{"compound": "In3 Ni2 Pt1 Y3", "space_group": "P6̄2m, No. 189", "method": "r²SCAN", "Drude plasma energy ħΩ_p [eV]": 3.76, "rms electron group velocity at E_F [×10⁵ m/s]": 3.46, "ρλ [×10⁻¹⁶ Ω m²]": 14.6, "smallest principal plasma frequency [eV]": 3.21, "ħω_p (max) [eV]": 4.67, "best-axis ρλ [×10⁻¹⁶ Ω m²]": 9.13}
{"compound": "Cr1 Sb2", "space_group": "Pnnm, No. 58", "method": "r²SCAN", "Drude plasma energy ħΩ_p [eV]": 1.43, "rms electron group velocity at E_F [×10⁵ m/s]": 2.70, "ρλ [×10⁻¹⁶ Ω m²]": 76.4, "smallest principal plasma frequency [eV]": 0.88, "ħω_p (max) [eV]": 1.94, "best-axis ρλ [×10⁻¹⁶ Ω m²]": 52.0}
{"compound": "Fe1 Pd6 Sc1", "space_group": "P4/mmm, No. 123", "method": "r²SCAN", "Drude plasma energy ħΩ_p [eV]": 4.04, "rms electron group velocity at E_F [×10⁵ m/s]": 4.05, "ρλ [×10⁻¹⁶ Ω m²]": 14.7, "smallest principal plasma frequency [eV]": 3.74, "ħω_p (max) [eV]": 4.17, "best-axis ρλ [×10⁻¹⁶ Ω m²]": 13.8}
{"compound": "Ag1 Hf4 In5", "space_group": "P4/mmm, No. 123", "method": "r²SCAN", "Drude plasma energy ħΩ_p [eV]": 4.68, "rms electron group velocity at E_F [×10⁵ m/s]": 5.99, "ρλ [×10⁻¹⁶ Ω m²]": 14.3, "smallest principal plasma frequency [eV]": 3.79, "ħω_p (max) [eV]": 5.07, "best-axis ρλ [×10⁻¹⁶ Ω m²]": 12.3}
{"compound": "P6 Ti1 Y5", "space_group": "C2/m, No. 12", "method": "r²SCAN", "Drude plasma energy ħΩ_p [eV]": 2.94, "rms electron group velocity at E_F [×10⁵ m/s]": 5.79, "ρλ [×10⁻¹⁶ Ω m²]": 33.6, "smallest principal plasma frequency [eV]": 2.78, "ħω_p (max) [eV]": 3.16, "best-axis ρλ [×10⁻¹⁶ Ω m²]": 29.8}
{"compound": "Al1 Ba2 Cu2", "space_group": "R3̄m, No. 166", "method": "r²SCAN+rVV10", "Drude plasma energy ħΩ_p [eV]": 3.73, "rms electron group velocity at E_F [×10⁵ m/s]": 5.68, "ρλ [×10⁻¹⁶ Ω m²]": 22.1, "smallest principal plasma frequency [eV]": 2.25, "ħω_p (max) [eV]": 4.28, "best-axis ρλ [×10⁻¹⁶ Ω m²]": 17.8}
{"compound": "NiRuAs6", "space_group": "C2/m", "method": "r²SCAN", "Drude plasma energy ħΩ_p [eV]": 0.68, "rms electron group velocity at E_F [×10⁵ m/s]": 3.30, "ρλ [×10⁻¹⁶ Ω m²]": 382, "smallest principal plasma frequency [eV]": 0.60, "ħω_p (max) [eV]": 0.72, "best-axis ρλ [×10⁻¹⁶ Ω m²]": 332}
{"compound": "Ni5 Pt1 Sc6", "space_group": "Cmmm, No. 65", "method": "r²SCAN", "Drude plasma energy ħΩ_p [eV]": 5.85, "rms electron group velocity at E_F [×10⁵ m/s]": 5.72, "ρλ [×10⁻¹⁶ Ω m²]": 8.38, "smallest principal plasma frequency [eV]": 5.78, "ħω_p (max) [eV]": 5.91, "best-axis ρλ [×10⁻¹⁶ Ω m²]": 8.26}
{"compound": "Ag2 Au1 Bi1", "space_group": "P4/mmm, No. 123", "method": "r²SCAN", "Drude plasma energy ħΩ_p [eV]": 7.46, "rms electron group velocity at E_F [×10⁵ m/s]": 12.1, "ρλ [×10⁻¹⁶ Ω m²]": 11.0, "smallest principal plasma frequency [eV]": 6.95, "ħω_p (max) [eV]": 7.71, "best-axis ρλ [×10⁻¹⁶ Ω m²]": 10.5}
{"compound": "Ba1 Cu2 Ir1", "space_group": "R3m, No. 160", "method": "r²SCAN", "Drude plasma energy ħΩ_p [eV]": 3.97, "rms electron group velocity at E_F [×10⁵ m/s]": 5.59, "ρλ [×10⁻¹⁶ Ω m²]": 18.0, "smallest principal plasma frequency [eV]": 2.13, "ħω_p (max) [eV]": 4.62, "best-axis ρλ [×10⁻¹⁶ Ω m²]": 13.1}
{"compound": "TiNbAs2", "space_group": "P-3m1", "method": "r²SCAN", "Drude plasma energy ħΩ_p [eV]": 2.25, "rms electron group velocity at E_F [×10⁵ m/s]": 2.81, "ρλ [×10⁻¹⁶ Ω m²]": 30.7, "smallest principal plasma frequency [eV]": 1.42, "ħω_p (max) [eV]": 2.56, "best-axis ρλ [×10⁻¹⁶ Ω m²]": 24.5}
{"compound": "Fe1 Mn1 Ti1 V1", "space_group": "F4̄3m, No. 216", "method": "r²SCAN", "Drude plasma energy ħΩ_p [eV]": 5.28, "rms electron group velocity at E_F [×10⁵ m/s]": 5.04, "ρλ [×10⁻¹⁶ Ω m²]": 9.68, "transport spin polarisation [%]": 24}